Crystal  Space group  Case  Theory  Remark  ¹⁷⁷Hf isotropic hyperfine parameter a_iso [MHz]  Axial part (A∥ − A_iso)/2 of the ¹⁷⁷Hf hyperfine tensor [MHz]
polar orthorhombic hafnium(IV) oxide  Pca2_1  Sr_Hf-Sr_Hf, charge -1, spin 1/2, about C1 symmetry, nucleus: Hf with 7 O at 2.02 to 2.29 Å, 3.99 Å from the atom with the most spin  r²SCAN on HSE06 geometries  the electron may be partly the host's own; the isotropic part lacks core polarization  25.7  6.26